CsKInBi intermetallic (R3m, No. 160), at 2 gigapascals by AK13 → electron band mass 0.53 mₑ
W2N3I3 (Pm, No. 6) by r2SCAN+rVV10 (remark: doubtful) → near-Fermi-level density of states (DOS, window half-width ≈ 0.2 eV) 0.316 states/eV per atom
scandium bismuth antimonide (Sc2BiSb) (P-6m2, No. 187) by PBEsol → calculated energy gap 0.00 eV
manganese tin oxide (Mn3Sn2O2) (R-3m, No. 166) by SCAN → near-Fermi-level density of states (DOS, window half-width ≈ 0.2 eV) 0.388 states/eV per atom, spin polarisation near the Fermi level 12.64 %, maximum local spin moment 3.492 μB